Computed values

Calculations on an O atom (neighbours Ga at 1.84 Å (which has 4 O), Zn at 1.91 Å (4 O), In at 2.00 Å (5 O)) in low-density non-crystalline InGaZnO4 (mass density 4.75 g/cm³) (quenched, defect-free, sample ID 7, 1 eV broadening applied, energy calibrant: measured ZnO peak) with r2SCAN with half a core hole (remark: such values missed their lab check; a learned potential made the glass) yield an oxygen K-edge XAS onset (0.25 Mb cross-section threshold) of 531.86 eV, a spectral centroid Ec of the oxygen K-edge absorption in the range 528 to 548 eV of 539.03 eV, an O K-edge NEXAFS peak position (1st of 3) of 535.0 eV, an O K-edge XAS peak position (peak 2 of 3) of 536.9 eV and an O K-edge absorption peak energy (3rd of 3 peaks) of 540.6 eV.

With r2SCAN with half a core hole, we obtain for an O atom (neighbours In at 2.04 Å (which has 5 O), In at 2.07 Å (5 O), In at 2.10 Å (5 O); 2.58 Å from the defect) at an O vacancy (charge +2; the missing O was bonded to 3 In and 1 Ga; nearest metals In at 2.4 Å, In at 2.5 Å, Ga at 2.7 Å, In at 2.7 Å and Ga at 3.2 Å) in a-InGaO (In:Ga = 1:1) (1 eV smearing, energy calibration from the experimental ZnO peak position) (remark: such values missed their lab check; a learned potential made the glass; the structure isn't a minimum in HSE06) an oxygen K-edge XAS onset (0.25 Mb cross-section threshold) of 531.17 eV, a spectral centroid Ec of the oxygen K-edge absorption in the range 528 to 548 eV of 538.54 eV, an O K-edge NEXAFS peak position (1st of 4) of 533.8 eV, an O K-edge XAS peak position (peak 2 of 4) of 535.4 eV, an O K-edge absorption peak energy (3rd of 4 peaks) of 539.1 eV and an O K-edge NEXAFS peak position (4th of 4) of 546.4 eV.

Calculations on an O atom (of a hydroxyl; neighbours In at 2.15 Å (which has 5 O), In at 2.16 Å (5 O), In at 2.33 Å (6 O); H at 0.968 Å; 0.97 Å from the defect) at interstitial H (charge +1; as a hydroxyl; nearest metals In at 2.7 Å, In at 2.7 Å, In at 2.9 Å, Zn at 3.1 Å and In at 3.1 Å) in amorphous multicomponent oxide with In, Ga and Zn cations in a mole ratio of 10:1:1 (1 eV smearing, energy calibration from the experimental ZnO peak position) with r2SCAN with half a core hole (remark: such values missed their lab check; a learned potential made the glass) yield an oxygen K-edge XAS onset (0.25 Mb cross-section threshold) of 533.96 eV, a spectral centroid Ec of the oxygen K-edge absorption in the range 528 to 548 eV of 540.09 eV, an O K-edge NEXAFS peak position (1st of 3) of 536.1 eV, an O K-edge XAS peak position (peak 2 of 3) of 538.6 eV and an O K-edge absorption peak energy (3rd of 3 peaks) of 540.9 eV.

Calculations on an O atom (neighbours Ga at 1.75 Å (which has 4 O), Ga at 1.79 Å (5 O)) in a-GaZnO (Ga:Zn = 5:1) (quenched, defect-free, sample ID 4, 1 eV broadening applied, energy calibrant: measured ZnO peak) with LAK with a full core hole on r2SCAN geometries (remark: such values missed their lab check; a learned potential made the glass) yield an oxygen K-edge XAS onset (0.25 Mb cross-section threshold) of 531.60 eV, a spectral centroid Ec of the oxygen K-edge absorption in the range 528 to 548 eV of 538.76 eV, an O K-edge NEXAFS peak position (1st of 3) of 533.9 eV, an O K-edge XAS peak position (peak 2 of 3) of 538.1 eV and an O K-edge absorption peak energy (3rd of 3 peaks) of 545.2 eV.

With r2SCAN with half a core hole, we obtain for an O atom (of a hydroxyl; neighbours Ga at 1.88 Å (which has 5 O), Zn at 1.90 Å (4 O); H at 0.989 Å; 0.99 Å from the defect) at interstitial H (charge +1; as a hydroxyl; nearest metals Ga at 2.4 Å, Zn at 2.5 Å, Zn at 2.6 Å, Ga at 2.7 Å and Ga at 3.0 Å) in a-GaZnO (Ga:Zn = 2:1) (1 eV smearing, energy calibration from the experimental ZnO peak position) (remark: such values missed their lab check; a learned potential made the glass; includes a lasting rearrangement of the glass) an oxygen K-edge XAS onset (0.25 Mb cross-section threshold) of 533.63 eV, a spectral centroid Ec of the oxygen K-edge absorption in the range 528 to 548 eV of 540.88 eV, an O K-edge NEXAFS peak position (1st of 4) of 535.2 eV, an O K-edge XAS peak position (peak 2 of 4) of 537.9 eV, an O K-edge absorption peak energy (3rd of 4 peaks) of 540.7 eV and an O K-edge NEXAFS peak position (4th of 4) of 542.4 eV.

Calculations on an O atom (neighbours Ga at 1.85 Å (which has 4 O), Zn at 1.97 Å (3 O), Zn at 2.06 Å (3 O), Zn at 2.09 Å (5 O); 2.75 Å from the defect) at an O vacancy (charge 0; the missing O was bonded to 1 Ga and 2 Zn; nearest metals Ga at 1.5 Å, Zn at 1.6 Å, Zn at 2.0 Å, Ga at 3.1 Å and Zn at 3.6 Å) in a-GaZnO (Ga:Zn = 1:2) (1 eV smearing, energy calibration from the experimental ZnO peak position) with r2SCAN with half a core hole (remark: such values missed their lab check; a learned potential made the glass) yield an oxygen K-edge XAS onset (0.25 Mb cross-section threshold) of 531.70 eV, a spectral centroid Ec of the oxygen K-edge absorption in the range 528 to 548 eV of 539.01 eV, an O K-edge NEXAFS peak position (1st of 2) of 537.2 eV and an O K-edge XAS peak position (peak 2 of 2) of 542.2 eV.